Simulation summary

near-interface V_N, SiO₂ on the polar faces of GaN, 1.3 Å into the GaN from interface 1 (Ga-face (0001) GaN against SiO₂), site bonded to 4 Ga by r2SCAN (remark: one site in one model; the defect moves or rebonds away from this site; includes a wider rearrangement of the stack; the same calculation in HSE06 missed its lab check) -> E(+1/0) − E_V, with E_V of GaN 2.11 eV